Calculated properties

[r²SCAN+D3(BJ)] InScSeTe₂ (R3m, #160): energy relative to the R-3m order with 0% unlike pairs = 9.987 meV/atom
[DD-r²SCANH] Al₂BAs₃ (Imm2, #44), under +2.25% shear between [001] and [100]: calculated band gap = 1.45 eV